When a single niobium adatom supported on monolayer PtSe2 in the 1T phase (including any reaction with the surface) is calculated with r²SCAN+rVV10 (remark: this method missed its lab check; an atom lies within the surface; includes a reaction with the surface), the energy released on adsorbing a free atom from vacuum (positive if exothermic) is 5.96 eV.
We ran PBEsol on W/H/Si(100)-(2×1) (single W adatom, one H per dimer atom) (including any reaction with the surface) (remark: the same calculation in r2SCAN+rVV10 missed its lab check; an atom lies within the surface; it reacts with the surface, and a lower structure may well be missing) and found that its energy released on adsorbing a free atom from vacuum (positive if exothermic) is 6.10 eV.
We ran r²SCAN+rVV10 on a single Nb adatom on α-cristobalite SiO2(101) with 2.4 OSiMe3 and 2.4 OH per nm² (unreacted with the surface) (remark: this method missed its lab check; an atom lies within the surface; rests on an intact structure that is metastable against reacting with the surface) and found that its energy released on adsorbing a free atom from vacuum (positive if exothermic) is 1.02 eV.